Li4CdN2 in No. 12 / PBE0-1/3 / theoretical band gap 2.72 eV
silver disilicate in No. 13, +3% uniaxial strain along [010], other dimensions held / GW (G0W0 from PBEsol) / theoretical band gap 1.11 eV
HfMoO5 in No. 38, at 2 GPa / DFT-HSE06 (remark: doubtful) / theoretical band gap 0.21 eV
Nb3Ru5Ni4 in No. 47, -2% biaxial strain in the (100) plane / HISS / theoretical band gap 0.00 eV
Rb2CuAgHfTe4 in C222, at 3 GPa / BLYP / theoretical band gap 1.32 eV
Hf3Si3N8 in No. 146 / DFT-r2SCAN / theoretical band gap 3.20 eV
Ru9Co in P-6m2 / BEEF-vdW / theoretical band gap 0.00 eV
NbSn3S3Se5 in No. 156, at 1 GPa / HSE06+D3(BJ) / theoretical band gap 0.00 eV